Crystal  Symmetry  Case  Method  Remark  b(⁹¹Zr) (axial hf coupling, A∥ = a + 2b) [MHz]
ordered Hf0.5Zr0.5O2  Pc, No. 7  F_{O}-Y_{Hf} associate, polar orthorhombic phase, Hf and Zr in alternate (001) planes, charge +1, spin 1/2, on the O site with 2 Hf and 1 Zr at a mean 2.11 Å, about C1 symmetry, nucleus: Zr with 7 O at 2.05 to 2.24 Å, 2.17 Å from the atom with the most spin  PBEsol on HSE06 geometries  a lower, rearranged state exists; the isotropic part lacks core polarization  -0.31
monoclinic ZrO2  P21/c  Mg on Zr's site next to N on O's site, charge +2, spin 1/2, on the O site with 3 Zr at a mean 2.09 Å, about C1 symmetry, nucleus: Zr with 6 O at 2.00 to 2.30 Å and 1 N at 2.63 Å, 2.63 Å from the atom with the most spin  PBEsol on HSE06 geometries  the isotropic part lacks core polarization  -3.28